Simulation summary

## SrLaF5 (space group C2/c)
r²SCAN results
volume per atom: 15 Å³/atom

## YHf4Ru5 (space group P4/mmm)
r²SCAN results
volume per atom: 17 Å³/atom